{"compound": "orthorhombic Pca2_1 HfO₂:Y (6.25% of cation sites) with compensating vacancies on 1.56% and additional uncompensated vacancies on 3.12% of the O sites", "system": "0 GPa, Hf₃₀Y₂O₆₁ quasirandom supercell, single configuration, single domain, 1-axis on the long axis, 3-axis on the polarization vector as defined from cubic fluorite", "method": "LDA", "remark": "not checked against measurements; an electronic state is unsure", "piezoelectric modulus e33 [C m⁻²]": -1.57, "piezoelectric modulus e31 [C m⁻²]": -0.97, "piezoelectric modulus e32 [C m⁻²]": -1.20, "piezoelectric modulus e15 [C m⁻²]": -0.10, "piezoelectric modulus e24 [C m⁻²]": 0.65}
{"compound": "reaction TiCp(NH)Cl2* → TiCpCl2* + NH* on N/Ti-terminated TiN(100)", "method": "optB88-vdW//rev-vdW-DF2", "remark": "the same calculation in rev-vdW-DF2 missed its lab check; a lower path, on which other bonds change too, may exist; a much lower path may exist", "activation energy from the adsorbed reactant [eV]": 1.97}
{"compound": "gaseous Hf(CH3)2Cp2", "system": "10 Pa in N₂ carrier gas at 100 Pa", "method": "unimolecular rate theory on ωB97M-V//PBE0-D3(BJ)", "remark": "this method missed its lab check on main-group rates; faster routes may be missing", "log10(total rate constant/s⁻¹) for single-step unimolecular thermal decomposition at 100 °C": -14.4, "log10(total rate constant/s⁻¹) for single-step unimolecular thermal decomposition at 200 °C": -8.7, "log10(total rate constant/s⁻¹) for single-step unimolecular thermal decomposition at 300 °C": -5.1, "log10(total rate constant/s⁻¹) for single-step unimolecular thermal decomposition at 400 °C": -2.4, "temperature where the summed rate of all one-step unimolecular decomposition channels equals 0.01 s⁻¹ [°C]": 420}
{"compound": "GaMe3 adsorbed on amorphous SiO2 with 4.1 OH per nm²", "system": "molecular adsorption, coverage 0.69 nm⁻²", "method": "ωB97M-V//r2SCAN+rVV10", "remark": "the same calculation in r2SCAN+rVV10 missed its lab check; one small patch, and a learned potential made the glass; the surface is metastable, as it has a lower form", "energy of adsorption, negative when adsorption is favorable [eV]": -0.80}
{"compound": "gas-phase reaction NbI5 + NH3 → NbI4(NH2) + HI", "method": "transition-state theory on ωB97M(2)//ωB97M-V", "remark": "not checked against measurements; the barrier from the reactants' complex may be much higher", "log10 of the pseudo-first-order rate constant in s⁻¹ at 100 Pa of co-reactant and 200 °C": -3.0, "log10 of the pseudo-first-order rate constant in s⁻¹ at 100 Pa of co-reactant and 300 °C": -2.1, "log10 of the pseudo-first-order rate constant in s⁻¹ at 100 Pa of co-reactant and 400 °C": -1.4}
{"compound": "Ge(110) with adsorbed H covering the rest of the surface", "system": "band of the Si-H stretch of SiH3 bonded to Ge (one mode per cell) at the reacting site before the step SiH3* → SiH* + H2(g) (at two bonded surface atoms (Ge-SiH3 and Ge-H)), A_cell = 1.4 nm²", "method": "r2SCAN+rVV10", "average length of the stretching bonds [Å]": 1.480, "longitudinal Cartesian force constant between the bonded atoms [eV/Å²]": 17.1}
{"compound": "SiO₂/Si(111)", "system": "Si dangling bond (backed by three Si, a centre of the Pb family) near the interface, 0.9 Å on the silicon side of interface no. 2", "method": "HISS", "remark": "one site in one model; the same calculation in HSE06 failed its lab check", "Fermi energy relative to the Si VBM at which charge states +1 and 0 are equally stable [eV]": 0.18, "Fermi energy relative to the Si VBM at which charge states 0 and -1 are equally stable [eV]": 1.27}
{"compound": "gas-phase reaction CH3N(CH3)CH2C(CH3)O → CH3N(CH2)CH3 + CH3CO", "method": "r2SCAN+rVV10//PBE0-D3(BJ)", "remark": "not checked against measurements", "enthalpy of reaction at 298 K [kJ mol⁻¹]": 284.2}
{"compound": "the gas-phase dissociative electron attachment e⁻ + Al(O2CH) → Al⁻ + O2CH", "method": "B2GP-PLYP-D3(BJ)//ωB97X-D3(BJ)", "remark": "not checked against measurements", "reaction threshold energy from thermochemistry at 0 K [eV]": 5.19}
{"compound": "incorporated water (one molecule, as H2O or two hydroxyls) in amorphous In-Ga-Zn-O with [In]:[Ga]:[Zn] = 1:1:2", "system": "at a site beside a void where it rests at charge 0 as two hydroxyls, with O bonded to Ga at 1.86 Å, In at 2.21 Å, and O bonded to Zn at 1.96 Å, Zn at 2.11 Å, In at 2.22 Å, Fermi level at the conduction band minimum, against water vapour", "method": "HSE06", "remark": "a learned potential made the glass; not checked against measurements, and a related check on crystals missed; without dispersion; one site in one model", "E^f (q = 0) [eV]": -0.92}
{"compound": "substitutional Ag impurity at a lattice site 5.2 Å beneath the (110) surface of Rh", "method": "rev-vdW-DF2", "Ag z-coordinate relative to the top atoms of the clean slab (positive towards vacuum) [Å]": -5.23, "distance of Ag from the ideal lattice position [Å]": 0.00, "minimum Ag–Rh interatomic distance [Å]": 2.69, "Bader net atomic charge Q(Ag) [e]": 0.03, "largest atomic displacement in the host lattice [Å]": 0.08}
{"compound": "clean Mo(110) surface", "system": "inhibitor layer of 3-hexyne (bound by hexyne → C6H9* + ½ H2), slab cell with a surface area of 1.54 nm²", "method": "optB88-vdW//r2SCAN+rVV10", "remark": "r2SCAN+rVV10 missed its lab check on layers' densities and losses", "saturation coverage, until sites run out or further molecules gain over 2.0 eV less than the first [molecules per nm²]": 3.3}
{"compound": "clean W(110) surface", "system": "surface W atom (bonded to 10 W, and to 2 C of the adsorbate; 0.1 Å above the adsorbate-free surface's top heavy atom; one of 2 alike) beside intact adsorbed PhSH, θ = 0.88 nm⁻²", "method": "RPBE ΔSCF on r2SCAN+rVV10 geometries", "remark": "its lab check passed, but had no case like this; at best metastable, as a reacted form is lower", "W 4f7/2 XPS peak position on a Fermi-referenced binding-energy scale calibrated with one measured line [eV]": 31.23, "W 4f7/2 chemical shift referenced to the substrate's own W 4f7/2 line [eV]": -0.17}
{"compound": "the reaction Me-amd* + H2O* → HMe-amd* + OH* on Ru(10-15)", "system": "HMe-amd: N,N'-dimethylacetamidine, Me-amd: N,N'-dimethylacetamidinate", "method": "RPBE//rev-vdW-DF2", "remark": "no saddle, as the path falls straight to the products", "forward barrier on the proposed reaction coordinate, measured from the reactants adsorbed apart from each other [eV]": 0.51}
{"compound": "N-for-O substitution in amorphous Ga-Zn oxide with 1 Ga to every 5 Zn", "system": "O site with d(O–Ga) = 1.81 Å and d(O–Zn) = 1.86, 1.92 Å in the defect-free cell", "method": "DD-PBE0", "remark": "a learned potential made the glass; not checked against measurements, and a related check on crystals missed; a single hole may be bound too weakly; one site in one model; includes a lasting rearrangement of the glass", "U_eff [eV]": -0.03}
{"compound": "amorphous InGaZnO4 of low density (4.75 g/cm³)", "system": "O atom (bonded to 1 Ga and 3 Zn; to 1 Ga and 2 Zn without the defect; 2.44 Å from the defect) at an O vacancy holding one H (charge +1; as H on metal; the missing O was bonded to 2 Ga and 1 Zn; nearest metals Zn at 2.0 Å, Ga at 2.5 Å, Ga at 3.3 Å, In at 3.6 Å and In at 3.7 Å)", "method": "r²SCAN", "remark": "not checked against measurements; a learned potential made the glass; includes a lasting rearrangement of the glass; without the cell's charged background, about 0.2 eV higher per unit of positive charge; with the core hole its sign may differ", "initial-state O 1s core-level binding energy shift relative to the O average in the defect-free film [eV]": 0.28, "ΔEB(O 1s, initial state) with respect to the same site in the defect-free cell [eV]": 0.54}
{"compound": "gaseous MoO2(OMe)", "system": "name: methoxodioxomolybdenum", "method": "ωB97X-D3(BJ)", "zero point energy (ZPE) [eV]": 1.308, "lowest harmonic vibrational wavenumber [cm^-1]": 56, "largest harmonic wavenumber [cm^-1]": 3141}
{"compound": "GaN (wurtzite), Y content 33.3% of cation sites", "system": "fully relaxed, single Ga₃₂Y₁₆N₄₈ SQS", "method": "HSE06", "remark": "this method missed its lab check", "computed bandgap (counting any defect levels) [eV]": 3.0}
{"compound": "barium aluminum silicide (BaAl₂Si₂)", "space_group": "I4/mmm, tetragonal", "system": "geometry optimized at the r²SCAN level", "method": "r2SCAN with spin–orbit coupling + Boltzmann transport with a constant mean free path", "remark": "not checked against measurements", "three-axis average of the transverse orbital MR at a field-mean free path product of 100 T nm [%]": 1.9, "three-axis average of the transverse orbital MR at a field-mean free path product of 1000 T nm [%]": 63, "three-axis-averaged longitudinal orbital magnetoresistance at Bλ = 100 T·nm [%]": 0.22, "three-axis-averaged longitudinal orbital magnetoresistance at Bλ = 1000 T·nm [%]": 4.9}
{"compound": "the gas-phase dissociative electron attachment e⁻ + CF3COF → CF2CFO⁻ + F", "system": "parent molecule: trifluoroacetyl fluoride", "method": "CCSD(T)//ωB97X-D3(BJ)", "remark": "not checked against measurements", "reaction threshold energy from thermochemistry at 0 K [eV]": 2.91}
{"compound": "neutral B atom interacting with a neutral Zn atom in vacuum", "system": "lowest potential curve found, separated-atom asymptote set to zero", "method": "scalar-relativistic ωB97M-V", "remark": "not checked against measurements", "E_int at R = 0.1 Å [eV]": 10547.6, "E_int at R = 0.125 Å [eV]": 7329.9, "E_int at R = 0.15 Å [eV]": 5314.9, "E_int at R = 0.2 Å [eV]": 3019.4, "E_int at R = 0.25 Å [eV]": 1857.7, "E_int at R = 0.3 Å [eV]": 1223.9}
{"compound": "rutile TiO₂ with 2 Ti replaced by Al and 1 oxygen vacancy in a supercell of 8 formula units", "system": "(101) epilayer commensurately strained on SnO₂, most stable atomic arrangement identified, sp. gr. P1, crystallographic axes of ideal rutile", "method": "r2SCAN+rVV10", "remark": "this method missed its lab check; the cell is polar, so this may be a frozen ferroelectric's response; r2SCAN+rVV10 missed a lab check of how strain shifts anatase's soft mode; undoped rutile TiO2 comes out much too soft", "a-axis soft-mode frequency [cm^-1]": 106, "soft-mode frequency (E ∥ b) [cm^-1]": 106, "soft-mode frequency ωs in the c direction [cm^-1]": 106, "relative contribution of the soft mode to the lattice dielectric constant along a": 0.19, "b-axis soft-mode contribution normalized to the b-axis ionic dielectric constant": 0.30, "fractional soft-mode contribution to ε_ion along c": 0.64}
{"compound": "a-SiBCN (8 at.% H, Si₂₈B₂₄N₅₄C₈H₁₀ supercell)", "system": "one H2O molecule, one cell's bottleneck, 3 Si/4 B/1 C/6 N ring, center 1.63 Å from nearest pristine-glass atom, min. contact 1.64 Å (H–N)", "method": "transition-state theory on r2SCAN+rVV10", "remark": "not checked against measurements; the glass is a bond-switching model; for the intact gas, which may also react with the glass; uncertain by an order of magnitude or more; a real film may be far more permeable", "log10 permeability coefficient (mol m⁻¹ s⁻¹ Pa⁻¹) for that cell at 200 °C, dilute gas": -25.5, "log10 permeability coefficient (mol m⁻¹ s⁻¹ Pa⁻¹) for that cell at 400 °C, dilute gas": -22.7}
{"compound": "aqueous cleavage of the Si-O bond of Si(OH)2-O in the ring Si(OH)2O(Si(OH)2O)3 (a cluster model of SiO2) by water", "system": "model with 3 extra explicit waters, reacting associatively in pure water", "method": "ωB97M-V/C-PCM//B3LYP-D4", "remark": "this method missed its lab check; in ωB97M-V/SMD it lies below a neighboring minimum, so is no barrier from that side", "free energy of the hydrogen-transfer transition state TS2 with respect to the isolated reactants at 25 °C [kJ mol⁻¹]": 73.8, "Gibbs free energy of the fourth transition state (Si-O bond cleavage) relative to the separated reactants at 25 °C [kJ mol⁻¹]": 62.8}
{"compound": "AlN(0001) with 0.75 ML OH and 0.25 ML H₂O on the top-layer Al atoms", "system": "band of the O-H stretch of OH bonded to Al (2 modes per cell), A_cell = 1.0 nm²", "method": "rev-vdW-DF2", "remark": "the slab has an unscreened polarization field", "average length of the stretching bonds [Å]": 0.974}
{"compound": "zircon-type HfSiO₄", "system": "V_Hf defect, charge +1, spin 1/2, about C1 symmetry, nucleus: Si with 4 O at 1.60 to 1.70 Å, 1.7 Å from the atom with the most spin", "method": "HSE06", "remark": "the state is in doubt; the isotropic part lacks core polarization", "smallest-magnitude principal value of the ²⁹Si hyperfine tensor [MHz]": 29.8, "middle principal silicon-29 HFC value by magnitude [MHz]": 32.2, "silicon-29 hyperfine interaction along the principal axis of strongest coupling [MHz]": 33.2}
{"compound": "Si₂H₆* dissociation to SiH₃SiH₂* + H* over Cl-precovered (10.3 nm⁻²), Si-terminated C54-TiSi₂(111)", "system": "lateral cell area: 1.36 nm²", "method": "RPBE//rev-vdW-DF2", "remark": "the surface itself rearranges; the layer rearranges into a lower form than its reference; an adsorbed state may be short-lived; the layer rearranges into a higher form than its reference, and a lower one may exist; the layer has a lower arrangement that the search missed; the barrier may be too high, as the path starts above the reactants' lowest state; counts from the reactant's rearranged layer; the top may be too high, as its layer is in a higher form than the reactant's; may include a further rebuilding of the surface", "reverse activation barrier from the separately adsorbed products [eV]": 1.91}
{"compound": "amorphous multicomponent oxide with In, Ga and Zn cations in a mole ratio of 1:3:2", "system": "O atom (bonded to 1 In and 2 Ga; to 1 In, 1 Ga and 1 Zn without the defect; 3.45 Å from the defect) at an O vacancy (charge 0; the missing O was bonded to 3 Ga; nearest metals Ga at 1.4 Å, Ga at 1.6 Å, Ga at 3.3 Å, Zn at 3.3 Å and Zn at 3.3 Å)", "method": "r²SCAN", "remark": "not checked against measurements; a learned potential made the glass; with the core hole its sign may differ", "initial-state O 1s core-level binding energy shift relative to the O average in the defect-free film [eV]": 0.28, "ΔEB(O 1s, initial state) with respect to the same site in the defect-free cell [eV]": 0.15}
{"compound": "C at the Σ7 (321)[-111] symmetric tilt grain boundary in fcc Ir", "system": "1.21 solute atoms per nm²", "method": "PBEsol", "remark": "the same calculation in r2SCAN missed its lab check", "minimum segregation energy over all sites, relative to the most stable bulk Ir site (negative if bound) [eV]": -1.38}
{"compound": "single Cu adatom on Cu(111) with a 3:1 Cu:W mixed surface layer", "method": "transition-state theory on PBEsol", "remark": "not checked against measurements; the added element's arrangement is assumed", "adatom hop rate per path along the easy diffusion direction at 25 °C [s⁻¹]": 5.8e+10}
{"compound": "wurtzite GaN alloyed with Mg and Nb at 16.7% and 8.33% of the cation sites, respectively", "system": "zero stress, single Ga₃₆Mg₈Nb₄N₄₈ SQS, homogeneous polarization switching via the nonpolar h-BN-like phase", "method": "PBEsol", "remark": "the same calculation in r2SCAN+rVV10 missed its lab check; real films switch at far lower fields", "Ec (intrinsic, max. path slope, forward) [MV/cm]": 29.9, "intrinsic coercive field for backward switching, from the steepest slope of the energy path [MV/cm]": 28.3}
{"compound": "the gas-phase dissociation RuCl(CO)3⁻ → Ru(CO)3 + Cl⁻", "method": "ωB97M-V//ωB97X-D3(BJ)", "remark": "not checked against measurements; unsure, as CCSD(T) disagrees", "fragmentation energy at 0 K [eV]": 2.64}